First-principles data

Crystal & Symmetry & Functional & Result \\
\hline
triclinic C30H30CoF6N6O2 & P-1 & r²SCAN+rVV10 & mean Bader basin volume (N) 12.5 Å³; mean Bader basin volume (H) 6.5 Å³; mean Bader basin volume (Co) 9.2 Å³; mean Bader basin volume (C) 9.5 Å³; mean Bader basin volume (O) 14.0 Å³; mean Bader basin volume (F) 15.4 Å³ \\
AgSbSe2 & R-3m & r²SCAN & mean Bader basin volume (Ag) 19.6 Å³; mean Bader basin volume (Sb) 22.4 Å³; mean Bader basin volume (Se) 26.7 Å³ \\
Tl3Ni2PaO6 & C2/m & r²SCAN+U & mean Bader basin volume (Tl) 22.2 Å³; mean Bader basin volume (Ni) 9.6 Å³; mean Bader basin volume (Pa) 15.4 Å³; mean Bader basin volume (O) 12.6 Å³ \\
monoclinic Al2S2IBr & Cm & r²SCAN+rVV10 & mean Bader basin volume (Al) 5.6 Å³; mean Bader basin volume (S) 34.3 Å³; mean Bader basin volume (I) 47.9 Å³; mean Bader basin volume (Br) 41.6 Å³ \\
tetragonal Pd4Ag3Al & I4/mmm & r²SCAN & mean Bader basin volume (Pd) 17.5 Å³; mean Bader basin volume (Ag) 15.6 Å³; mean Bader basin volume (Al) 7.4 Å³ \\
triclinic LiLaW2O8 & P-1 & r²SCAN & mean Bader basin volume (Li) 3.6 Å³; mean Bader basin volume (La) 18.0 Å³; mean Bader basin volume (W) 9.1 Å³; mean Bader basin volume (O) 15.1 Å³ \\
orthorhombic MgGaAl14 & Amm2 & r²SCAN & mean Bader basin volume (Mg) 5.7 Å³; mean Bader basin volume (Ga) 21.7 Å³; mean Bader basin volume (Al) 16.7 Å³ \\
monoclinic La6IrPd2 & P21/c & r²SCAN & mean Bader basin volume (La) 30.7 Å³; mean Bader basin volume (Ir) 32.2 Å³; mean Bader basin volume (Pd) 34.3 Å³ \\
tetragonal LaAgGa5 & P4/mmm & r²SCAN & mean Bader basin volume (La) 21.3 Å³; mean Bader basin volume (Ag) 20.0 Å³; mean Bader basin volume (Ga) 20.8 Å³ \\
tetragonal Sr2CaAg3Sn4 & P-4m2 & r²SCAN & mean Bader basin volume (Sr) 21.3 Å³; mean Bader basin volume (Ca) 14.8 Å³; mean Bader basin volume (Ag) 27.0 Å³; mean Bader basin volume (Sn) 33.8 Å³ \\
orthorhombic Zr3Bi2 & Pnma & r²SCAN+rVV10 & mean Bader basin volume (Zr) 19.1 Å³; mean Bader basin volume (Bi) 33.3 Å³ \\
monoclinic BaPdAuBi2 & P21/m & r²SCAN+rVV10 & mean Bader basin volume (Ba) 27.7 Å³; mean Bader basin volume (Pd) 22.6 Å³; mean Bader basin volume (Au) 28.7 Å³; mean Bader basin volume (Bi) 28.8 Å³ \\
tetragonal MgZrGa & I4/mmm & r²SCAN & mean Bader basin volume (Mg) 6.9 Å³; mean Bader basin volume (Zr) 17.9 Å³; mean Bader basin volume (Ga) 31.9 Å³ \\
tetragonal LaY2Ru2 & P4/mbm & r²SCAN & mean Bader basin volume (La) 25.0 Å³; mean Bader basin volume (Y) 15.9 Å³; mean Bader basin volume (Ru) 29.1 Å³ \\
hexagonal Sc3Zn2In3 & P-62m & r²SCAN & mean Bader basin volume (Sc) 12.6 Å³; mean Bader basin volume (Zn) 21.7 Å³; mean Bader basin volume (In) 27.7 Å³ \\
monoclinic U3Hf2ZrN6 & C2/m & r²SCAN & mean Bader basin volume (U) 17.8 Å³; mean Bader basin volume (Hf) 10.9 Å³; mean Bader basin volume (Zr) 11.3 Å³; mean Bader basin volume (N) 11.9 Å³ \\